DFT results

crystal, symmetry, system, functional, remark, surface energy [J/m²]
BaSn2Te3(0 0 1), "C2/c, #15", thickness t = 8.7 Å, r2SCAN, -, 0.2
TiMnAl2, P4/mmm, "(110) surface, 5.9 Å film", PBEsol, -, 2.0
Ba2GeO2Te2(0 1 0), "P2_1/m, #11", thickness t = 6.4 Å, r2SCAN, -, 0.2
Y5Te(1 1 0), "P4/mmm, #123", thickness t = 8.0 Å, HSE06, doubtful: it includes the strain energy of another functional's geometry, 0.9
AuAgCu2(1 1 0), "Pmmm, #47", thickness t = 4.4 Å, r²SCAN+SOC, -, 1.1
TaNb2Mo3(0 1 0), "Amm2, #38", thickness t = 8.0 Å, r²SCAN+SOC, doubtful: it includes the strain energy of another functional's geometry, 3.2
RbCu2I3, Pnma, "(001) surface, 16.6 Å film", HSE12s, doubtful: it includes the strain energy of another functional's geometry, 0.1
BeZn2Te3(11-20), "P3m1, #156", thickness t = 8.4 Å, MACE-MPA-0 (machine-learned potential), -, 0.2
cotunnite HfO2, Pnma, "(010) surface, 9.9 Å film", r²SCAN+rVV10, -, 1.8
La8CuSn2(0 1 0), "P-1, #2", thickness t = 19.3 Å, PBEsol, -, 1.0
MgSnN2(1 1 0), "I-42d, #122", thickness t = 6.8 Å, r2SCAN, -, 1.8
LaNiCu2(11-20), "R3m, #160", thickness t = 8.2 Å, PET-OMat-S (machine-learned potential), -, 1.2